compound	space group	case	method	work function [eV]
Zr2ZnC	-	(001) film, about 9 Å thick (on the ordered crystal's own axes), with Cd for the outermost Zn	DFT (PBEsol)	3.99
Ag2CuSbSe4	I-42m	(100) surface, 5.7 Å film	DFT (PBEsol)	4.98
CaIn3Bi2 (100) surface	No. 15	10.6 Å thick film	WC	4.00
SrAl	-	(11-20) film, ~9 Å thick, outermost Al replaced by Ga	BEEF-vdW	3.26